First-principles data

KCr5Se8 (C2/m), neutral Se vacancy (site 4 of 4), 28-atom cell, from the pure elements by HSE06 (remark: doubtful: it includes the strain energy of another functional's geometry) => E_form 2.0 eV
GeSi4O10 (F222), neutral vacant oxygen site (VO) (site 3 of 3), 30-site supercell, all Δμ = 0 relative to the elemental phases by HSE06 (remark: doubtful: two programs disagree under PBEsol) => E_form 5.8 eV
InAl5N3As3 (Cm), neutral Al-on-As antisite (site 2 of 3), 36-atom cell, from the pure elements by PBEsol => E_form 2.2 eV
MoCs2F6 (P-3m1), neutral vacant cesium site (VCs), 27-site supercell, all Δμ = 0 relative to the elemental phases by SCAN+rVV10 (remark: doubtful: it includes the strain energy of another functional's geometry) => E_form 4.1 eV